DFT (PBE) gives cristobalite-like BAsO4 (uniaxial strain ∥ [110]: +3%, transverse dimensions constant) an energy relative to the unstrained cell of 2.393 meV/atom and a uniaxial stress, positive in tension of 2.595 GPa. DFT (PBE) predicts that cubic SrTiO3 [Pm-3m] (-2.4% biaxial strain in the (110) plane) has an energy relative to the unstrained cell of 16.99 meV/atom and a mean in-plane stress, positive in tension of -9.384 GPa. r2SCAN meta-GGA gives monoclinic Cu3 P1 S2 Se2 [C2] (under +6.75% shear between [100] and [010]) an energy relative to the unstrained cell of 12.37 meV/atom and a shear stress of 3.104 GPa. rigid-ion Morse (force field) predicts that brookite (TiO2) (biaxial ε∥ = -3%, (001) plane) has an energy relative to the unstrained cell of 24.88 meV/atom and a mean in-plane stress, positive in tension of -12.59 GPa. PET-MAD-S 1.6 (machine-learned potential) gives hexagonal Ga1 Lu2 O6 Sc1 [P-6m2] (+3% uniaxial strain parallel to [1-100]) an energy relative to the unstrained cell of 6.267 meV/atom and a uniaxial stress, positive in tension of 5.374 GPa. DFT (PBEsol) gives trigonal Ge1 O4 Ti1 [P312] (biaxial ε∥ = +1%, (0001) plane) an energy relative to the unstrained cell of -0.037 meV/atom and a mean in-plane stress, positive in tension of 0.212 GPa. GFN1-xTB (tight binding) predicts that α-Si3N4 [P31c] (biaxial ε∥ = +2.4%, (10-10) plane) has an energy relative to the unstrained cell of 13.90 meV/atom and a mean in-plane stress, positive in tension of 7.948 GPa. PET-OMat-S (machine-learned potential) gives orthorhombic Ba1 O6 Pb1 Zr2 [Pmm2] (+0.5% uniaxial strain parallel to [001]) an energy relative to the unstrained cell of 0.198 meV/atom and a uniaxial stress, positive in tension of 0.824 GPa.